| formula | theory | valence offset (film less substrate) [eV] | conduction offset (film less substrate) [eV] |
|---|---|---|---|
| ZnO(11-20) (P6_3mc)/Ba3SiO5(110) (I4/mcm) | r²SCAN+rVV10 with HSE06 band edges | -0.435 | -2.85 |